DFT results

| compound | space group | case | functional | remark | result |
|---|---|---|---|---|---|
| RhPd8 | I4/mmm | (110) surface, 11.6 Å film | HSEsol | - | DOS near EF (about ±0.2 eV) 1.046 states/eV per atom |
| monoclinic ordered Mg0.5Cd0.25Zn0.25Se | Cm, No. 8 | neutral Cd self-interstitial, 32-atom supercell, elemental reference states | hybrid DFT (HSE06) | - | defect formation enthalpy ΔHf 2.50 eV |
| hexagonal BiK2Na | P63/mmc, No. 194 | (10-10) face, slab thickness = 4.9 Å | HISS | - | calculated Eg^dir 0.662 eV |
| cubic Cs2I6Nb | Fm-3m, No. 225 | - | DFT (LDA) | - | formation energy -1.35 eV per atom |
| orthorhombic Co3Mn2Si | Cmmm, No. 65 | (010) face, slab thickness = 6.0 Å | DFT (r2SCAN) | - | net magnetization 1.83 μB per atom |
| Pd2Ag7 | P-31m | (0001) surface, 13.9 Å film | DFT (r2SCAN) | doubtful | DOS near EF (about ±0.2 eV) 0.257 states/eV per atom |
| monoclinic BrRhTe | C2/m, No. 12 | freestanding sheet, thickness 1 layer | HSE06+D3 | - | cleavage energy 0.25 J/m² |
| monoclinic O8Ta2Zn3 | C2/c, No. 15 | Cu dopant on a Zn site (site 2 of 2), sublattice concentration 1/6 | hybrid DFT (HSE06) | - | calculated ε(lowest unoccupied) − ε(highest occupied) 3.396 eV; total magnetization of the cell 1 μB; largest atomic spin magnetic moment 0.786 μB |
| trigonal CaI6KSb | P312, No. 149 | (11-20) face, slab thickness = 7.8 Å | AM05 | - | electron affinity χ 3.81 eV |
| orthorhombic As2In5N2P | Imm2, No. 44 | neutral missing N atom, 30-atom supercell, elemental reference states | r²SCAN+D3(BJ) | - | defect formation enthalpy ΔHf 1.26 eV |
| zinc-blende cadmium selenide | - | Ru dopant on a Cd site, sublattice concentration 1/16 | DFT (r2SCAN) | - | substitution energy E_sub 3.31 eV |
| monoclinic niobium pentoxide (Nb2O5) | C2/m, No. 12 | Ca dopant on a Nb site, sublattice concentration 1/8 | DFT (r2SCAN) | - | total magnetization of the cell 1 μB; largest atomic spin magnetic moment 0.544 μB |